Computed values

tetragonal ZrAl₃(100) surface, 10.0 Å thick layer
functional: DFT (r2SCAN)
electron work function: 4.34 eV
experimental value: ZrAl3 (phase not stated): work function 3.31 eV (1400 K, approximate)

rhombohedral AuCu₃(112̄0) surface [No. 166], 8.1 Å thick layer
functional: DFT-PBE
electron work function: 4.34 eV

Si3CGe2 [P3m1], (11-20) surface, 9.1 Å film
functional: DFT-PBEsol
electron work function: 4.52 eV

NbWTe₄, two-dimensional structure
functional: DFT-PBEsol
electron work function: 5.03 eV